{"compound": "adsorbed molybdenum cluster of 3 atoms on clean IrO2(110)", "system": "lowest in energy among the heaped or upright isomers", "method": "r²SCAN+rVV10", "remark": "may include a change of the surface itself; the program warned about an electronic state; the thin slab distorts", "shortest Mo-Mo internuclear distance in the cluster [Å]": 2.30, "shortest interatomic distance to O in the surface [Å]": 1.94, "Bader net charge on the supported cluster (positive = electron-deficient) [e]": 2.02, "cluster net spin magnetic moment from Hirshfeld analysis [Bohr magnetons]": 2.1, "cluster/support interaction energy with the isolated cluster kept at its adsorbed geometry (positive for attraction) [eV]": 9.10}